Simulation summary

| compound | symmetry | functional | remark | result |
|---|---|---|---|---|
| ScAgS2 | P3m1 | r²SCAN | - | hole mass (harmonic mean over directions) 0.481 m_e |
| magnesium metasilicate (MgSiO3) | C2/m | LAK | - | hole mass (harmonic mean over directions) 2.624 m_e |
| barium hafnium sulfide (BaHfS3) | Cmmm | r²SCAN | - | hole mass (harmonic mean over directions) 0.675 m_e |
| magnesium scandium selenide (MgSc2Se4) | I-42m | DFT-LDA | - | hole mass (harmonic mean over directions) 1.355 m_e; shear modulus (Hill average) 7.79 GPa; Young's modulus (Hill average) 21.32 GPa; elastic constant C11 32.06 GPa; elastic constant C12 27.06 GPa |
| Mg4OTe3 | R3m | AM05 | - | hole mass (harmonic mean over directions) 0.388 m_e |
| Pb2Sn2ZnTe5 | P3m1 | HLE17 | - | hole mass (harmonic mean over directions) 1.607 m_e |
| CsGaTe2 | P-1 | WC | - | hole mass (harmonic mean over directions) 0.818 m_e |
| LiTiRhPb | F-43m | r²SCAN | - | hole mass (harmonic mean over directions) 0.839 m_e |
| MgCu2HfTe4 | I-42m | r²SCAN | doubtful | hole mass (harmonic mean over directions) 0.962 m_e |
| K2MgGeSe4 | I-42m | DFT-LDA | doubtful | hole mass (harmonic mean over directions) 1.124 m_e |
| YAgS2 | P2/m | GGA-PBEsol | - | hole mass (harmonic mean over directions) 0.413 m_e; shear modulus (Hill average) 23.00 GPa; Young's modulus (Hill average) 61.40 GPa; Poisson's ratio (Hill average) 0.335; longitudinal speed of sound in a polycrystal 4.368 km/s; transverse speed of sound in a polycrystal 2.176 km/s |
| NaCuC2 | P4/mmm | r²SCAN | - | hole mass (harmonic mean over directions) 1.606 m_e |
| SrCa2Se3 | P-3m1 | DFT-LDA | - | hole mass (harmonic mean over directions) 0.364 m_e |
| YAlCO | R-3m | DFT-LDA | - | hole mass (harmonic mean over directions) 0.415 m_e |
| GaSiO3 | P-31m | r²SCAN | - | hole mass (harmonic mean over directions) 0.606 m_e |
| Ba2MgSeO6 | Fm-3m | r²SCAN+D4 | doubtful | hole mass (harmonic mean over directions) 1.409 m_e |